Relaxed structures from a DFT study of interstitial H in amorphous In-Si oxide (In:Si = 14:1)

They can include metastable forms and reference structures, such as a clean host or a free molecule. Learned potentials proposed many of the starting structures, and made any amorphous part.

A periodic cell (HIn56O92Si4, charge +1), relaxed in r2SCAN:
153
Lattice="12.6699 0 0 0 12.6699 0 0 0 12.6699" pbc="T T T"
O 10.783 1.661 0.074
In 1.613 3.782 0.235
In 2.962 7.585 0.193
O 8.633 11.008 0.206
In 5.062 4.469 0.319
O 8.332 7.09 0.645
O 12.506 4.888 0.706
O 3.207 10.038 0.726
In 7.967 9.099 0.821
O 7.869 1.715 0.883
O 7.017 4.254 0.927
O 4.051 6.063 1.199
O 12.432 9.913 1.266
O 4.829 2.656 1.388
In 10.659 11.216 1.485
In 1.486 11.011 1.714
O 9.81 4.12 1.794
O 12.544 12.543 1.782
O 1.717 7.387 1.897
In 12.377 7.931 1.867
In 4.948 9.897 1.859
In 9.784 1.843 2.032
O 1.573 2.763 2.023
In 8.117 5.479 2.027
In 6.641 2.58 2.417
O 9.598 9.581 2.367
O 2.627 0.221 2.586
O 10.945 6.684 2.613
O 6.88 9.534 2.591
In 3.426 2.278 2.824
O 9.612 12.492 2.757
In 3.183 6.337 3.05
O 4.971 11.64 3.026
O 4.47 8.139 3.127
In 0.494 1.296 3.224
In 11.431 4.687 3.166
O 11.461 2.511 3.25
O 7.936 6.818 3.522
O 2.611 10.535 3.492
Si 3.497 11.932 3.593
O 8.448 2.092 3.676
O 3.518 4.347 3.73
O 6.863 4.259 3.722
In 9.673 7.914 3.708
In 8.234 10.785 3.668
O 12.664 8.945 3.792
O 5.249 1.889 3.982
O 0.519 5.476 4.094
In 6.425 8.05 4.202
O 1.901 2.057 4.721
O 0.444 12.34 4.677
In 3.357 9.058 4.771
In 9.376 0.537 4.886
O 10.12 5.047 4.921
O 7.469 12.276 4.884
In 8.561 3.724 4.994
In 5.206 3.8 5.04
In 1.742 4.105 5.048
O 8.221 9.094 4.962
O 2.677 7.063 5.094
In 0.449 7.395 5.079
In 12.257 10.537 5.095
O 10.141 11.207 5.108
O 3.58 12.438 5.133
O 5.331 9.485 5.295
In 5.619 0.35 5.491
O 10.754 8.031 5.455
O 5.716 6.554 5.707
O 1.516 9.48 5.957
O 9.755 2.18 6.141
In 1.651 0.422 6.208
O 3.48 4.571 6.337
O 6.962 4.249 6.361
In 9.595 9.627 6.509
O 5.05 2.177 6.627
In 10.304 6.328 6.638
O 0.549 3.746 6.768
Si 6.717 5.812 6.822
In 3.886 6.608 6.973
O 12.609 6.899 6.999
O 8.107 6.585 7.075
H 8.634 1.475 7.23
In 5.871 9.699 7.232
O 11.66 10.262 7.161
In 11.45 2.658 7.281
O 3.636 8.849 7.343
O 12.449 0.75 7.39
O 7.767 1.03 7.403
Si 2.259 9.777 7.389
O 5.588 11.772 7.35
O 2.463 11.37 7.495
In 3.318 3.099 7.743
O 7.984 10.104 7.757
O 2.525 1.244 7.95
O 10.931 4.825 7.955
O 5.705 5.809 8.096
O 10.051 8.027 8.059
In 6.371 2.421 8.239
In 0.512 5.276 8.255
In 12.044 8.478 8.466
In 11.705 11.825 8.592
O 2.725 6.211 8.672
O 1.374 9.271 8.654
In 7.438 12.061 8.667
In 3.967 12.384 8.697
In 8.164 7.983 8.938
O 6.134 8.45 8.894
O 7.744 3.708 8.984
O 1.748 3.717 9.237
O 10.703 2.569 9.282
O 4.67 3.405 9.308
O 9.674 12.14 9.331
O 5.706 0.787 9.428
In 9.634 4.369 9.583
O 0.207 6.856 9.653
In 1.245 1.709 9.788
In 2.281 7.881 9.892
O 11.532 9.994 9.917
In 6.516 5.018 9.969
O 4.077 10.718 10.01
O 8.365 6.132 10.077
O 12.312 0.386 10.209
In 3.316 4.847 10.322
O 7.217 10.938 10.385
O 2.956 0.626 10.505
In 10.178 1.135 10.634
In 5.55 9.37 10.661
In 9.507 10.627 10.845
O 8.781 8.707 10.896
In 4.658 1.78 11.132
O 10.849 5.323 11.143
O 3.94 8.093 11.096
O 8.114 0.96 11.183
O 5.083 5.609 11.207
O 6.374 2.934 11.493
O 9.031 3.36 11.578
O 0.595 2.394 11.718
In 0.019 6.4 11.71
In 9.579 6.953 11.698
O 1.269 8.354 11.701
O 2.002 5.708 11.773
In 12.527 9.874 11.773
In 3.343 11.524 11.776
O 3.44 3.376 11.892
Si 7.8 2.38 12.029
O 11.082 11.515 12.111
O 1.304 11.541 12.245
In 6.934 12.015 12.173
O 5.026 0.033 12.349
In 12.622 0.517 12.411
O 11.376 7.877 12.465
In 10.893 3.799 12.619
O 6.071 9.797 12.666

A periodic cell (HIn56O92Si4, charge +1), relaxed in HSE06:
153
Lattice="12.6699 0 0 0 12.6699 0 0 0 12.6699" pbc="T T T"
O 10.793 1.697 0.057
In 1.609 3.729 0.216
In 2.95 7.454 0.15
O 8.611 11.004 0.189
In 5.069 4.438 0.294
O 12.519 4.851 0.607
O 8.354 7.127 0.633
O 3.221 10.143 0.739
In 7.954 9.12 0.839
O 7.896 1.759 0.916
O 7.008 4.279 0.937
O 4.068 6.023 1.201
O 12.467 9.909 1.293
O 4.839 2.67 1.417
In 10.69 11.206 1.514
In 1.507 11.046 1.695
O 9.808 4.159 1.816
In 4.942 9.914 1.849
O 12.565 12.555 1.774
O 1.741 7.348 1.885
In 12.417 7.929 1.883
In 9.798 1.849 2.032
O 1.594 2.769 2.03
In 8.109 5.508 2.004
In 6.648 2.604 2.428
O 9.592 9.602 2.374
O 2.633 0.236 2.607
O 10.984 6.695 2.64
O 6.871 9.568 2.59
In 3.435 2.289 2.832
O 9.641 12.501 2.753
In 3.222 6.336 3.048
O 4.478 8.151 3.116
O 4.958 11.628 3.051
In 0.502 1.308 3.218
O 11.472 2.525 3.225
In 11.391 4.694 3.235
O 7.932 6.855 3.477
O 2.594 10.547 3.504
Si 3.488 11.934 3.608
O 8.469 2.1 3.677
O 6.865 4.253 3.739
In 9.678 7.925 3.692
In 8.232 10.795 3.674
O 3.516 4.355 3.755
O 12.651 8.926 3.831
O 5.248 1.9 3.993
O 0.491 5.456 4.137
In 6.428 8.07 4.194
O 1.875 2.061 4.732
O 0.431 12.348 4.69
In 3.355 9.059 4.753
In 9.379 0.535 4.873
O 10.086 5.038 4.947
O 8.219 9.106 4.94
O 7.468 12.297 4.871
In 8.546 3.709 5.006
In 5.21 3.798 5.047
In 1.734 4.097 5.061
O 2.683 7.066 5.079
In 0.456 7.378 5.09
In 12.27 10.539 5.108
O 10.145 11.211 5.109
O 3.579 12.449 5.143
O 5.316 9.454 5.314
In 5.614 0.356 5.488
O 10.713 8.015 5.455
O 5.709 6.559 5.686
O 1.54 9.475 5.959
O 9.755 2.157 6.14
In 1.639 0.422 6.211
O 3.467 4.553 6.347
O 6.964 4.274 6.358
In 9.598 9.621 6.488
O 5.089 2.182 6.636
In 10.286 6.336 6.648
O 0.498 3.759 6.762
Si 6.71 5.835 6.802
In 3.871 6.597 6.962
O 12.601 6.908 7.001
O 8.092 6.611 7.071
H 8.643 1.452 7.235
In 5.859 9.69 7.239
O 11.658 10.269 7.163
In 11.433 2.649 7.293
O 5.594 11.76 7.345
O 12.45 0.752 7.413
O 3.642 8.826 7.359
Si 2.274 9.759 7.393
O 7.781 1.029 7.45
O 2.475 11.35 7.505
In 3.34 3.074 7.739
O 7.983 10.1 7.723
O 2.538 1.23 7.931
O 10.903 4.844 7.964
O 5.689 5.84 8.069
O 10.055 8.043 8.051
In 0.495 5.271 8.243
In 6.382 2.412 8.269
In 12.043 8.484 8.47
O 1.382 9.24 8.646
In 11.697 11.823 8.604
In 7.444 12.031 8.648
O 2.721 6.196 8.668
In 3.976 12.364 8.692
In 8.177 8.02 8.932
O 6.153 8.476 8.912
O 7.709 3.742 9.004
O 1.744 3.688 9.211
O 10.651 2.59 9.267
O 4.668 3.395 9.298
O 5.704 0.777 9.419
O 9.68 12.138 9.359
In 9.605 4.394 9.582
O 0.196 6.837 9.644
In 1.26 1.679 9.777
In 6.502 5.095 9.929
In 2.272 7.855 9.887
O 11.571 10.002 9.929
O 4.084 10.72 10.023
O 8.347 6.17 10.069
O 12.278 0.406 10.2
In 3.303 4.804 10.305
O 7.217 10.931 10.365
O 2.974 0.612 10.476
In 10.162 1.167 10.624
In 5.524 9.361 10.669
O 8.842 8.729 10.854
In 9.53 10.645 10.869
In 4.664 1.764 11.117
O 10.803 5.345 11.145
O 3.919 8.084 11.101
O 8.125 0.963 11.224
O 5.061 5.577 11.187
O 6.36 2.904 11.531
O 9.011 3.371 11.581
O 0.676 2.308 11.712
O 2.003 5.679 11.746
In 0.011 6.377 11.693
In 9.588 6.993 11.688
O 1.273 8.318 11.7
In 12.545 9.847 11.793
In 3.336 11.54 11.767
O 3.448 3.354 11.887
Si 7.797 2.384 12.054
In 6.926 12 12.131
O 1.29 11.533 12.216
O 11.091 11.479 12.15
O 5.036 0.028 12.328
In 12.599 0.494 12.393
O 11.404 7.863 12.481
In 10.835 3.839 12.637
O 6.066 9.772 12.659

A periodic cell (HIn56O92Si4, charge -1), relaxed in r2SCAN:
153
Lattice="12.6699 0 0 0 12.6699 0 0 0 12.6699" pbc="T T T"
In 10.828 3.8 0.042
O 6.036 9.71 0.023
O 10.768 1.674 0.183
In 1.563 3.724 0.216
In 2.994 7.508 0.192
O 8.572 10.975 0.171
In 5.118 4.414 0.305
O 7.225 4.219 0.549
O 12.482 4.859 0.745
O 8.283 7.057 0.655
O 3.197 10.115 0.753
In 7.935 9.085 0.865
O 7.904 1.813 1.062
O 4.144 6.032 1.227
O 12.484 9.921 1.267
O 4.964 2.713 1.521
In 10.678 11.143 1.492
In 1.502 11.062 1.722
O 12.588 12.565 1.815
O 9.78 4.103 1.905
O 1.751 7.351 1.887
In 12.415 7.97 1.89
In 4.958 9.964 1.854
In 8.046 5.381 1.999
O 1.602 2.812 2.056
In 9.817 1.748 2.24
O 9.622 9.479 2.326
O 10.994 6.705 2.588
O 6.894 9.638 2.622
O 9.556 12.385 2.627
O 2.64 0.304 2.659
In 6.677 2.288 2.653
In 3.449 2.341 2.85
O 4.977 11.725 2.979
In 3.231 6.361 3.062
O 4.457 8.196 3.107
O 11.534 2.569 3.247
In 11.476 4.725 3.15
In 0.53 1.316 3.264
O 7.84 6.815 3.426
O 2.626 10.617 3.522
O 6.927 4.188 3.563
Si 3.54 11.999 3.627
In 9.632 7.82 3.703
In 8.378 10.856 3.665
O 3.569 4.383 3.766
O 0.079 8.998 3.794
O 8.461 1.934 3.911
O 5.217 1.864 4.104
O 0.547 5.52 4.106
In 6.426 8.138 4.174
O 1.934 2.112 4.753
O 10.091 5.223 4.848
In 3.329 9.094 4.758
O 0.423 12.416 4.797
In 8.651 3.759 4.95
O 8.239 9.058 4.931
O 7.416 12.184 4.926
O 10.122 11.139 5.042
In 5.242 3.83 5.051
In 1.756 4.155 5.083
O 2.69 7.091 5.094
In 0.438 7.436 5.099
In 12.228 10.58 5.097
O 3.638 12.459 5.18
O 5.292 9.507 5.308
O 10.792 8.03 5.416
In 5.677 0.363 5.694
In 9.101 0.554 5.689
O 5.715 6.64 5.699
O 1.516 9.484 5.979
O 9.865 2.479 6.13
In 1.724 0.468 6.246
O 6.997 4.351 6.227
O 3.482 4.618 6.357
In 9.6 9.617 6.476
O 5.095 2.293 6.669
In 10.337 6.358 6.653
O 0.536 3.862 6.773
Si 6.724 5.87 6.781
In 3.879 6.636 6.988
O 12.631 6.96 7.033
O 8.11 6.631 7.079
H 10.25 12.667 7.106
O 7.56 0.887 7.224
In 5.848 9.637 7.247
O 11.66 10.315 7.177
In 11.459 2.757 7.362
O 3.616 8.844 7.39
Si 2.244 9.785 7.413
O 5.497 11.67 7.428
O 2.438 11.375 7.51
O 0.031 0.999 7.677
O 7.976 10.064 7.746
In 3.377 3.143 7.774
O 2.689 1.254 7.918
O 10.95 4.905 8.025
O 5.703 5.806 8.05
O 10.057 8.05 8.041
In 6.467 2.361 8.253
In 0.549 5.334 8.289
In 12.031 8.552 8.49
In 11.455 12.01 8.506
In 7.399 12.033 8.65
O 2.723 6.217 8.705
O 1.369 9.286 8.687
In 3.939 12.347 8.742
O 7.738 3.755 8.947
In 8.165 7.995 8.935
O 6.117 8.419 8.922
O 1.75 3.695 9.239
O 10.671 2.61 9.349
O 4.695 3.438 9.348
O 5.685 0.784 9.439
O 9.489 12.203 9.515
In 9.619 4.407 9.618
In 1.112 1.636 9.655
O 0.199 6.895 9.69
In 6.463 5.017 9.944
In 2.271 7.898 9.917
O 11.47 10.024 9.928
O 3.999 10.676 10.045
O 8.335 6.137 10.085
O 12.127 0.377 10.245
In 3.285 4.81 10.365
O 7.099 10.937 10.384
O 2.888 0.624 10.479
In 5.533 9.38 10.682
In 9.998 1.253 10.752
O 8.762 8.703 10.881
In 9.502 10.618 10.896
In 4.617 1.769 11.083
O 3.934 8.074 11.113
O 10.829 5.341 11.211
O 5.05 5.613 11.218
O 7.997 1.123 11.404
O 6.277 2.958 11.482
O 9.047 3.365 11.59
O 0.6 2.347 11.665
In 12.663 6.406 11.745
In 9.549 6.967 11.726
O 1.276 8.347 11.743
O 1.973 5.678 11.81
In 12.53 9.88 11.755
In 3.304 11.551 11.786
O 3.445 3.35 11.968
In 6.939 12.101 12.135
O 11.079 11.463 12.162
O 1.267 11.559 12.232
O 4.99 0.046 12.349
Si 7.692 2.678 12.288
In 12.548 0.51 12.393
O 11.364 7.902 12.473

A periodic cell (HIn56O92Si4, charge -1), relaxed in HSE06:
153
Lattice="12.6699 0 0 0 12.6699 0 0 0 12.6699" pbc="T T T"
O 6.012 9.621 0.029
In 10.783 3.835 0.064
In 2.989 7.359 0.141
O 8.527 10.978 0.135
O 10.776 1.704 0.168
In 1.556 3.671 0.191
In 5.12 4.383 0.282
O 7.219 4.246 0.55
O 12.499 4.829 0.646
O 8.31 7.095 0.66
O 3.22 10.254 0.77
In 7.918 9.109 0.872
O 7.923 1.859 1.082
O 4.162 5.99 1.23
O 12.534 9.914 1.303
O 4.968 2.726 1.544
In 10.735 11.128 1.539
In 1.527 11.108 1.71
In 4.959 9.974 1.843
O 12.606 12.577 1.811
O 9.781 4.156 1.921
O 1.785 7.314 1.873
In 12.466 7.959 1.905
O 1.619 2.8 2.043
In 8.033 5.406 1.995
In 9.817 1.742 2.236
O 9.62 9.504 2.321
O 11.042 6.719 2.629
O 6.895 9.674 2.622
O 9.576 12.38 2.611
O 2.65 0.314 2.68
In 6.681 2.318 2.659
In 3.454 2.35 2.856
O 4.972 11.709 3.006
In 3.274 6.364 3.061
O 4.471 8.206 3.102
O 11.531 2.577 3.217
In 11.43 4.731 3.226
In 0.53 1.332 3.26
O 7.852 6.851 3.405
O 2.616 10.623 3.539
O 6.935 4.201 3.573
Si 3.538 11.996 3.641
In 9.643 7.852 3.678
In 8.383 10.883 3.666
O 3.568 4.389 3.785
O 0.054 8.98 3.833
O 8.468 1.946 3.9
O 5.223 1.881 4.108
O 0.519 5.499 4.147
In 6.439 8.165 4.168
In 3.333 9.092 4.747
O 1.906 2.12 4.755
O 0.418 12.419 4.806
O 10.071 5.197 4.882
O 8.245 9.088 4.904
O 7.426 12.216 4.928
In 8.637 3.743 4.962
In 5.247 3.831 5.054
In 1.75 4.151 5.099
O 2.694 7.092 5.079
In 0.437 7.421 5.11
In 12.238 10.582 5.12
O 10.131 11.143 5.053
O 3.642 12.472 5.187
O 5.283 9.476 5.331
O 10.75 8.013 5.419
In 5.674 0.367 5.689
In 9.1 0.553 5.72
O 5.707 6.641 5.678
O 1.534 9.473 5.979
O 9.876 2.463 6.123
In 1.72 0.464 6.241
O 6.995 4.37 6.22
O 3.473 4.596 6.366
In 9.598 9.61 6.46
O 5.142 2.292 6.673
In 10.317 6.364 6.662
O 0.494 3.877 6.769
Si 6.716 5.89 6.762
In 3.866 6.624 6.974
O 12.618 6.969 7.034
O 8.095 6.652 7.075
H 10.252 12.657 7.132
O 11.658 10.319 7.188
O 7.591 0.874 7.269
In 5.831 9.634 7.262
In 11.443 2.762 7.379
O 3.619 8.822 7.4
Si 2.253 9.766 7.415
O 5.505 11.667 7.419
O 2.446 11.354 7.513
O 0.036 1.008 7.705
O 7.97 10.056 7.719
In 3.406 3.113 7.768
O 2.712 1.236 7.882
O 10.922 4.918 8.03
O 5.689 5.83 8.026
O 10.054 8.064 8.037
In 6.487 2.343 8.277
In 0.543 5.336 8.274
In 12.023 8.556 8.497
In 11.446 12.005 8.521
In 7.408 11.996 8.641
O 2.71 6.204 8.69
O 1.371 9.256 8.676
In 3.947 12.33 8.732
In 8.168 8.023 8.934
O 6.128 8.442 8.938
O 7.71 3.773 8.965
O 1.755 3.669 9.209
O 10.627 2.632 9.341
O 4.699 3.43 9.338
O 5.679 0.78 9.433
O 9.482 12.186 9.548
In 1.116 1.614 9.643
In 9.594 4.432 9.623
O 0.189 6.875 9.682
In 6.448 5.073 9.908
In 2.254 7.872 9.91
O 11.509 10.021 9.953
O 8.311 6.167 10.08
O 3.989 10.679 10.053
O 12.077 0.391 10.244
In 3.274 4.771 10.34
O 2.897 0.621 10.442
O 7.05 10.929 10.365
In 9.99 1.277 10.743
In 5.498 9.374 10.693
O 8.817 8.72 10.845
In 9.545 10.621 10.927
In 4.62 1.764 11.064
O 3.906 8.058 11.108
O 10.785 5.367 11.214
O 5.025 5.581 11.197
O 8.013 1.145 11.427
O 6.265 2.937 11.52
O 0.659 2.27 11.649
O 9.035 3.388 11.596
In 12.651 6.384 11.729
In 9.551 7 11.726
O 1.28 8.305 11.746
O 1.971 5.644 11.773
In 12.555 9.851 11.784
In 3.292 11.581 11.77
O 3.445 3.331 11.956
In 6.939 12.123 12.073
O 11.091 11.418 12.21
O 1.25 11.557 12.204
O 5 0.05 12.318
Si 7.693 2.695 12.301
In 12.523 0.49 12.378
O 11.391 7.888 12.496

A periodic cell (HIn56O92Si4, charge +1), relaxed in r2SCAN:
153
Lattice="12.6699 0 0 0 12.6699 0 0 0 12.6699" pbc="T T T"
O 6.07 9.786 0.025
In 10.867 3.799 0.052
O 10.799 1.671 0.196
In 1.616 3.808 0.241
In 2.984 7.548 0.201
O 8.638 10.937 0.17
In 5.155 4.447 0.274
O 7.283 4.225 0.486
O 8.286 7.067 0.642
O 3.2 10.102 0.748
O 12.493 4.902 0.754
In 7.955 9.08 0.907
O 7.943 1.822 1.037
O 4.116 6.026 1.199
O 12.433 9.931 1.233
O 4.984 2.717 1.448
In 10.63 11.181 1.429
In 1.47 11.041 1.702
O 12.571 12.564 1.796
O 9.795 4.112 1.898
O 1.741 7.391 1.9
In 12.39 7.976 1.878
In 4.958 9.978 1.865
O 1.603 2.824 2.043
In 8.06 5.398 1.977
In 9.828 1.761 2.241
O 9.632 9.526 2.378
O 2.605 0.291 2.606
In 6.674 2.312 2.599
O 10.986 6.713 2.613
O 6.892 9.666 2.632
O 9.566 12.394 2.676
In 3.457 2.332 2.773
In 3.234 6.368 3.047
O 4.928 11.717 3.043
In 11.5 4.736 3.14
O 4.471 8.197 3.099
In 0.526 1.313 3.246
O 11.539 2.578 3.241
O 7.87 6.83 3.428
O 6.923 4.208 3.515
O 2.575 10.577 3.488
Si 3.449 11.974 3.603
O 3.572 4.374 3.721
In 9.65 7.849 3.729
In 8.362 10.88 3.699
O 12.662 9.018 3.802
O 8.424 1.964 3.877
O 5.179 1.873 4.039
O 0.561 5.527 4.105
In 6.439 8.144 4.177
O 0.418 12.377 4.727
O 1.9 2.09 4.753
In 3.339 9.092 4.751
In 8.648 3.789 4.908
O 10.147 5.185 4.9
O 8.253 9.106 4.937
O 7.327 12.224 4.923
In 5.241 3.817 5.01
In 1.789 4.143 5.033
O 2.698 7.086 5.092
In 0.447 7.451 5.087
In 12.185 10.596 5.12
O 3.508 12.432 5.16
O 5.299 9.524 5.3
O 10.029 11.342 5.266
O 10.768 8.063 5.466
In 5.519 0.291 5.55
In 9.012 0.604 5.566
O 5.739 6.644 5.683
O 9.901 2.417 6.043
O 1.504 9.477 5.97
In 1.639 0.449 6.24
O 6.988 4.326 6.185
O 3.529 4.576 6.326
In 9.582 9.608 6.526
O 5.134 2.18 6.637
In 10.373 6.326 6.687
O 0.611 3.833 6.763
Si 6.737 5.849 6.758
In 3.901 6.621 6.964
O 12.597 6.904 7.008
O 8.137 6.584 7.07
In 11.54 2.739 7.184
O 11.641 10.322 7.2
In 5.822 9.65 7.253
O 3.624 8.853 7.367
Si 2.244 9.779 7.4
O 5.529 11.718 7.38
O 12.49 0.843 7.489
O 7.96 0.925 7.454
O 2.424 11.374 7.521
In 3.405 3.098 7.736
O 7.955 10.031 7.766
O 2.573 1.26 7.948
O 5.713 5.793 8.023
O 10.995 4.762 8.061
O 10.068 8.001 8.084
In 6.503 2.291 8.214
In 0.594 5.32 8.28
H 9.432 1.972 8.491
In 12.045 8.51 8.484
In 11.638 11.903 8.65
In 7.428 11.999 8.649
O 2.735 6.216 8.676
O 1.372 9.262 8.669
In 3.948 12.353 8.72
O 7.741 3.748 8.861
In 8.141 7.942 8.923
O 6.101 8.41 8.916
O 10.201 2.29 9.018
O 1.777 3.71 9.236
O 4.711 3.41 9.31
O 5.704 0.757 9.423
O 9.63 12.131 9.438
In 9.586 4.383 9.609
O 0.215 6.876 9.672
In 1.259 1.708 9.782
In 6.454 4.965 9.901
In 2.294 7.89 9.912
O 11.543 10.026 9.924
O 4.056 10.695 10.035
O 8.326 6.093 10.086
O 12.19 0.548 10.233
In 3.314 4.816 10.345
O 7.183 10.92 10.389
O 2.95 0.625 10.503
In 5.56 9.367 10.686
O 8.779 8.661 10.842
In 10.024 1.097 10.853
In 9.499 10.566 10.857
In 4.681 1.763 11.1
O 3.943 8.094 11.124
O 10.841 5.291 11.171
O 5.074 5.621 11.184
O 8.008 1.055 11.401
O 6.347 2.959 11.411
O 9.126 3.276 11.522
O 0.606 2.43 11.715
In -0.001 6.409 11.726
In 9.548 6.936 11.71
O 1.275 8.35 11.726
O 1.988 5.697 11.785
In 12.549 9.895 11.759
In 3.342 11.534 11.792
O 3.473 3.357 11.939
O 11.079 11.557 12.087
O 1.286 11.574 12.21
In 6.949 12.036 12.162
Si 7.737 2.663 12.251
O 5.02 0.042 12.368
In 12.614 0.558 12.428
O 11.352 7.882 12.455

A periodic cell (HIn56O92Si4, charge +1), relaxed in HSE06:
153
Lattice="12.6699 0 0 0 12.6699 0 0 0 12.6699" pbc="T T T"
O 6.062 9.759 0.023
In 10.817 3.831 0.07
O 10.805 1.696 0.168
In 1.61 3.756 0.224
In 5.162 4.417 0.249
In 2.976 7.397 0.15
O 8.62 10.931 0.153
O 7.281 4.251 0.482
O 8.303 7.098 0.638
O 12.505 4.869 0.661
O 3.219 10.236 0.772
In 7.938 9.096 0.919
O 7.966 1.873 1.065
O 4.144 5.988 1.206
O 12.469 9.925 1.26
In 10.648 11.158 1.442
O 5 2.73 1.473
In 1.485 11.082 1.687
O 12.594 12.581 1.787
O 9.795 4.162 1.91
O 1.772 7.35 1.883
In 12.438 7.971 1.891
In 4.955 9.998 1.859
In 8.046 5.418 1.97
O 1.627 2.837 2.053
In 9.834 1.75 2.238
O 9.622 9.539 2.375
O 2.616 0.314 2.631
In 6.685 2.335 2.614
O 11.033 6.728 2.646
O 6.885 9.698 2.63
O 9.579 12.386 2.652
In 3.472 2.346 2.775
In 3.276 6.373 3.045
O 4.479 8.211 3.093
O 4.917 11.706 3.08
In 0.532 1.329 3.239
O 11.537 2.584 3.205
In 11.458 4.742 3.205
O 7.87 6.869 3.394
O 6.943 4.216 3.528
O 2.555 10.594 3.505
Si 3.438 11.981 3.622
O 3.575 4.385 3.745
In 9.655 7.868 3.707
In 8.362 10.901 3.697
O 12.65 9 3.842
O 8.441 1.967 3.876
O 5.185 1.894 4.047
O 0.533 5.506 4.145
In 6.444 8.169 4.172
In 3.336 9.094 4.734
O 0.407 12.382 4.736
O 1.86 2.098 4.768
In 8.636 3.774 4.923
O 10.124 5.164 4.923
O 8.252 9.13 4.912
O 7.325 12.252 4.913
In 5.242 3.821 5.018
In 1.783 4.139 5.046
O 2.703 7.089 5.077
In 0.451 7.433 5.098
In 12.201 10.599 5.136
O 3.504 12.453 5.174
O 5.282 9.489 5.325
O 10.024 11.351 5.269
In 5.513 0.294 5.546
O 10.724 8.046 5.464
In 9.009 0.601 5.581
O 5.732 6.643 5.664
O 9.899 2.404 6.05
O 1.531 9.467 5.973
In 1.623 0.453 6.242
O 6.981 4.341 6.183
O 3.518 4.556 6.338
In 9.578 9.604 6.504
O 5.163 2.177 6.643
Si 6.728 5.866 6.742
In 10.359 6.332 6.691
O 0.569 3.852 6.761
In 3.887 6.611 6.954
O 12.581 6.911 7.008
O 8.123 6.598 7.068
In 11.525 2.741 7.196
O 11.635 10.329 7.2
In 5.81 9.645 7.266
O 3.63 8.828 7.395
Si 2.259 9.76 7.407
O 5.534 11.709 7.376
O 12.48 0.846 7.5
O 7.974 0.91 7.477
O 2.436 11.353 7.532
In 3.425 3.07 7.734
O 7.953 10.03 7.737
O 2.579 1.246 7.931
O 5.699 5.818 8.003
O 10.961 4.77 8.062
O 10.068 8.011 8.071
In 6.516 2.277 8.227
In 0.588 5.32 8.269
H 9.422 1.983 8.492
In 12.037 8.514 8.489
In 7.432 11.974 8.637
O 2.723 6.201 8.668
O 1.373 9.231 8.66
In 11.634 11.9 8.662
In 3.956 12.336 8.714
O 7.713 3.755 8.882
In 8.15 7.965 8.919
O 6.121 8.437 8.936
O 10.179 2.313 9.021
O 1.774 3.683 9.215
O 4.713 3.404 9.3
O 5.705 0.753 9.411
O 9.639 12.133 9.467
In 9.558 4.411 9.609
O 0.203 6.856 9.664
In 1.269 1.684 9.777
In 6.437 5.009 9.87
In 2.284 7.868 9.904
O 11.581 10.031 9.933
O 8.303 6.118 10.079
O 4.063 10.704 10.05
O 12.169 0.558 10.224
In 3.302 4.772 10.327
O 7.18 10.915 10.376
O 2.97 0.619 10.474
In 5.535 9.363 10.697
In 10.01 1.133 10.842
O 8.843 8.674 10.801
In 9.524 10.577 10.875
In 4.692 1.752 11.085
O 3.92 8.088 11.127
O 10.795 5.312 11.175
O 5.048 5.591 11.164
O 8.019 1.064 11.44
O 6.336 2.945 11.445
O 9.112 3.29 11.52
O 0.684 2.344 11.714
In 12.658 6.385 11.711
In 9.552 6.966 11.708
O 1.278 8.308 11.726
O 1.987 5.659 11.759
In 12.57 9.864 11.778
In 3.337 11.561 11.783
O 3.48 3.336 11.934
O 11.092 11.512 12.116
In 6.951 12.033 12.126
O 1.273 11.563 12.179
O 5.037 0.044 12.343
Si 7.736 2.675 12.266
In 12.591 0.53 12.408
O 11.378 7.868 12.472
